DFT results

DFT (r2SCAN) predicts that a Zn atom (neighbours O at 1.91, 1.93, 1.97 and 2.33 Å; nearest metal Zn at 2.84 Å; 2.9 Å from the defect) at interstitial H (charge +1; as a hydroxyl; nearest metals Zn at 2.6 Å, In at 2.7 Å, In at 2.7 Å, In at 2.9 Å and Zn at 2.9 Å) in a-InGaZnO (In:Ga:Zn = 5:1:6) (remark: such values missed their lab check; a learned potential made the glass) has a C_Q(⁶⁷Zn) of 31.0 MHz and a η (EFG) of 0.72. r²SCAN+rVV10 gives the band of the Si-H stretch of SiH bonded to B and two Si (one mode per cell) at the reacting site after the step BH3(g) → BH2* + H* (at the two atoms of one dimer (bare Si and bare Ge)) on otherwise H-passivated Si(001)-(2×1) surface (2.4 nm² per periodic cell) (remark: the product may have lower forms) a ν̃_harm of 2111 cm-1, a 0→1 transition wavenumber (Morse oscillator estimate) of 2029 cm-1 and a harmonic band position after H → D exchange of 1518 cm-1. rev-vdW-DF2//r²SCAN+rVV10 predicts that CO adsorbed on the amorphous HfO₂ surface carrying 6.7 OH per square nanometre (associative (non-dissociative) adsorption at 0.84 nm⁻²) (remark: not checked against measurements; one small patch, and a learned potential made the glass) has an E_slab+ads − E_slab − E_ads,free of -0.40 eV. DFT (r2SCAN) predicts that CeO₂ (space group Fm-3m) (fluorite structure, uniaxial tension along [110], all other stress components relaxed) (remark: past the first instability in r2SCAN) has a stored elastic energy at 30% elongation of 317.6 meV atom⁻¹, a stored elastic energy at 32.5% elongation of 353.2 meV atom⁻¹ and a stored elastic energy at 35% elongation of 388.3 meV atom⁻¹.